Simulation summary

According to PBEsol+DMFT at 600 K, paramagnetic, NaFe2O4 [P-1] (double counting: following, kelvin: 600) has a paramagnetic DMFT band gap of 1.2 eV, a maximum persistent local moment μ_loc (one Cartesian component, paramagnetic DMFT) of 4.7 μ_B and a highest DMFT-calculated instantaneous local moment along the quantization axis of 4.70 μ_B.